When one Co atom dissolved in the fluorosilicate dielectric (SiOF) with 7% F (charge q = +1, average of all cells) is calculated with HSE06 on r2SCAN geometries (remark: not checked against measurements; the glass is a bond-switching model), the migration energy barrier to a distance of 10 Å, referenced to the lowest site is 0.57 eV.
When interstitial Cu in amorphous Al3O3N (charge q = +1, average of all cells) is calculated with PBEsol on r2SCAN geometries (remark: not checked against measurements; a learned potential made the glass), the migration energy barrier to a distance of 10 Å, referenced to the lowest site is 2.40 eV.
We ran PBEsol on r2SCAN geometries on an extra Mg atom in porous organosilicate glass (SiCOH) with two methyl groups to three Si (charge +2, mean over cells) (remark: not checked against measurements; the glass is a bond-switching model) and found that its migration energy barrier to a distance of 10 Å, referenced to the lowest site is 1.89 eV.
When an extra Al atom in amorphous Sc2O3 (charge +3, mean over cells) is calculated with r2SCAN+rVV10 on r2SCAN geometries (remark: not checked against measurements; a learned potential made the glass; a lower path may be missing), the migration energy barrier to a distance of 10 Å, referenced to the lowest site is 3.90 eV.
We ran HSE06 on r2SCAN geometries on an extra Cu atom in amorphous SiOₓ with x = 1.5 (charge +1, mean over cells) (remark: not checked against measurements; the glass is a bond-switching model) and found that its migration energy barrier to a distance of 10 Å, referenced to the lowest site is 0.70 eV.
When an interstitial metal atom, In, in a-SiN:H with hydrogen concentration of 20 at.% (charge q = +1, average of all cells) is calculated with r2SCAN+rVV10 on r2SCAN geometries (remark: not checked against measurements; the glass is a bond-switching model; the guest binds to a flaw of the glass in some cells), the migration energy barrier to a distance of 10 Å, referenced to the lowest site is 2.41 eV.
We ran DD-PBE0 on r2SCAN geometries on an extra Li atom in organosilicate glass (SiCOH) with CH2 as a quarter of its bridges (charge +1, mean over cells) (remark: not checked against measurements; the glass is a bond-switching model) and found that its migration energy barrier to a distance of 10 Å, referenced to the lowest site is 0.72 eV.
When one Rh atom dissolved in the fluorosilicate dielectric (SiOF) with 7% F (charge q = +1, average of all cells) is calculated with PBEsol on r2SCAN geometries (remark: not checked against measurements; the glass is a bond-switching model), the migration energy barrier to a distance of 10 Å, referenced to the lowest site is 0.62 eV.
When atomic Mo incorporated interstitially in silicon-rich a-SiN:H ([H] = 13 at.%) (charge q = +1, average of all cells) is calculated with PBEsol on r2SCAN geometries (remark: not checked against measurements; the glass is a bond-switching model; an electronic state is unsure), the migration energy barrier to a distance of 10 Å, referenced to the lowest site is 3.40 eV.
When interstitial Ru in amorphous Si3N4 (charge q = +1, average of all cells) is calculated with PBEsol on r2SCAN geometries (remark: not checked against measurements; a learned potential made the glass; the guest binds to a flaw of the glass in some cells; a lower path may be missing), the migration energy barrier to a distance of 10 Å, referenced to the lowest site is 3.56 eV.
When interstitial Ru in amorphous MgSiO3 (charge q = 0, average of all cells) is calculated with DD-PBE0 on r2SCAN geometries (remark: not checked against measurements; a learned potential made the glass; a lower path may be missing), the migration energy barrier to a distance of 10 Å, referenced to the lowest site is 2.07 eV.
We ran HSE06 on r2SCAN geometries on low-density a-SiO2 with one extra Cu atom (charge q = +1, average of all cells) (remark: not checked against measurements; the glass is a bond-switching model) and found that its migration energy barrier to a distance of 10 Å, referenced to the lowest site is 0.81 eV.